Simulation summary

Compound  Space group  Functional  Theoretical electronic band gap with the voids filled by Li atoms [eV]
Cr2 Cu1 O7  Cmcm, orthorhombic  r2SCAN+U  0.72